compound; space group; case; functional; result
BiI3; C2/m; -; r2SCAN+rVV10; total magnetic moment per atom 0.00 μB per atom
Ca2ZnN2; I4/mmm; sodium substituting for calcium (NaCa); the study of a defect (r2SCAN+rVV10, against HSE06's band edges); defect formation energy at mid-gap under the most favorable growth conditions 1.39 eV
Dy3WO6(BO3); P6_3; -; r2SCAN, of the electrons alone, at long wavelengths; "refractive index 2.030; n_max − n_min 0.029"
cesium acetylide (Cs2C2); Immm; -; r2SCAN+rVV10; cell volume per atom 34.3 Å³/atom
RhPdBe2; Cmmm; -; DFT-r2SCAN; cell volume per atom 10.8 Å³/atom
Ca2C6Te; P-3m1; wavelength: 633, thickness: 10; DFT-PBE; "b* 20; C* value in CIELAB colour space 30; integrated solar absorptance A_sol of an optically flat surface 54 %; T_vis (10 nm film) 80 %; width of the photon-energy interval showing hyperbolic behaviour 0.54 eV"
MgPtSi; F-43m; -; DFT-r2SCAN; total magnetic moment per atom 0.00 μB per atom
PbMgTeO6; P312; -; DFT-HSE06; theoretical lowest direct bandgap 1.62 eV